full-Heusler Ru₂TiSn / r2SCAN / rms displacement along one axis at 298 K (Ru) 0.055 Å / rms displacement along one axis at 298 K (Ti) 0.062 Å / rms displacement along one axis at 298 K (Sn) 0.056 Å
Mn2(SO4)(OH)2 (space group C2/c) / r2SCAN+U / rms displacement along one axis at 298 K (Mn) 0.097 Å / rms displacement along one axis at 298 K (H) 0.161 Å / rms displacement along one axis at 298 K (S) 0.086 Å / rms displacement along one axis at 298 K (O) 0.108 Å
Ba3Sr2CaO6 (space group C2/m) / r2SCAN / rms displacement along one axis at 298 K (Ba) 0.091 Å / rms displacement along one axis at 298 K (Sr) 0.084 Å / rms displacement along one axis at 298 K (Ca) 0.094 Å / rms displacement along one axis at 298 K (O) 0.102 Å
AgGaSnSe₄ (space group I-4) / r2SCAN+rVV10 / rms displacement along one axis at 298 K (Ag) 0.162 Å / rms displacement along one axis at 298 K (Ga) 0.123 Å / rms displacement along one axis at 298 K (Sn) 0.111 Å / rms displacement along one axis at 298 K (Se) 0.123 Å
Sr₂Pd₂In (space group C2/c) / r2SCAN / rms displacement along one axis at 298 K (Sr) 0.110 Å / rms displacement along one axis at 298 K (Pd) 0.111 Å / rms displacement along one axis at 298 K (In) 0.102 Å
Ba₃MgTaNbO₉ (space group P3m1) / r2SCAN / rms displacement along one axis at 298 K (Ba) 0.076 Å / rms displacement along one axis at 298 K (Mg) 0.071 Å / rms displacement along one axis at 298 K (Ta) 0.053 Å / rms displacement along one axis at 298 K (Nb) 0.056 Å / rms displacement along one axis at 298 K (O) 0.082 Å
Zn₄O₃S (space group I-42m) / r2SCAN / rms displacement along one axis at 298 K (Zn) 0.094 Å / rms displacement along one axis at 298 K (O) 0.087 Å / rms displacement along one axis at 298 K (S) 0.090 Å
Ca₂LuRuO₆ (space group P2₁/c) / r2SCAN / rms displacement along one axis at 298 K (Ca) 0.085 Å / rms displacement along one axis at 298 K (Lu) 0.062 Å / rms displacement along one axis at 298 K (Ru) 0.053 Å / rms displacement along one axis at 298 K (O) 0.083 Å